Computed values

When Fe8Ga in I4/mmm is calculated with MACE-MPA-0 (machine-learned potential), the G_VRH is 82.03 GPa, the Hill-averaged Young's modulus is 212.8 GPa, the elastic stiffness c11 is 238.2 GPa, the elastic stiffness c12 is 140.1 GPa, the elastic stiffness c13 is 145.1 GPa and the elastic stiffness c33 is 237.0 GPa.

When Al3GaO4 in C2 is calculated with r2SCAN, the G_VRH is 59.94 GPa, the Hill-averaged Young's modulus is 152.1 GPa, the highest zone-center phonon frequency of the computed cell is 738.1 cm^-1, the ΔE_mix vs. Immm GaO and Immm AlO is -33.29 meV atom⁻¹, the ν (Hill average) is 0.269 and the longitudinal wave velocity of the polycrystalline aggregate is 7.377 km/s.

When ordered Hg₀.₅Zn₀.₅Se in Pmn2₁ is calculated with r2SCAN, the G_VRH is 20.27 GPa, the Hill-averaged Young's modulus is 54.26 GPa, the ν (Hill average) is 0.339, the longitudinal wave velocity of the polycrystalline aggregate is 3.494 km/s, the transverse sound velocity vt of the polycrystalline aggregate is 1.726 km/s and the Debye temperature derived from elastic moduli is 195.1 K.

We ran PET-MAD-S 1.6 (machine-learned potential) on Ir₅VNb₄ in P4/mmm and found that its G_VRH is 88.19 GPa, its Hill-averaged Young's modulus is 235.6 GPa, its elastic stiffness c11 is 355.4 GPa, its elastic stiffness c12 is 177.3 GPa, its elastic stiffness c13 is 163.3 GPa and its elastic stiffness c33 is 441.6 GPa.

We ran PBEsol on PtK₂I₂Br₂ in Cmmm and found that its G_VRH is 6.03 GPa, its Hill-averaged Young's modulus is 15.28 GPa, its highest zone-center phonon frequency of the computed cell is 232.4 cm^-1, its ΔE_mix vs. P4/mmm K₂PtBr₄ and P4/mmm K₂PtI₄ is 0.501 meV atom⁻¹, its ν (Hill average) is 0.266 and its longitudinal wave velocity of the polycrystalline aggregate is 2.048 km/s.

When Al8PAs3Sb4 in R3m is calculated with PET-OMat-S+D3(BJ) (machine-learned potential), the G_VRH is 32.83 GPa, the Hill-averaged Young's modulus is 83.87 GPa, the elastic stiffness c11 is 110.1 GPa, the elastic stiffness c12 is 39.34 GPa, the elastic stiffness c13 is 35.55 GPa and the elastic stiffness c33 is 124.7 GPa.

When In₅HfLu₂ in Cmmm is calculated with PET-OMAD-S (machine-learned potential), the G_VRH is 29.76 GPa, the Hill-averaged Young's modulus is 78.33 GPa, the highest zone-center phonon frequency of the computed cell is 150.2 cm^-1, the ΔE_mix vs. Cmmm Lu₃In₅ and Cmmm Hf₃In₅ is 22.03 meV atom⁻¹, the ν (Hill average) is 0.316 and the longitudinal wave velocity of the polycrystalline aggregate is 3.321 km/s.

We ran r2SCAN on Na2AgI3 in C2/m and found that its G_VRH is 10.03 GPa, its Hill-averaged Young's modulus is 26.18 GPa, its ν (Hill average) is 0.304, its longitudinal wave velocity of the polycrystalline aggregate is 2.778 km/s, its transverse sound velocity vt of the polycrystalline aggregate is 1.473 km/s and its Debye temperature derived from elastic moduli is 154.4 K.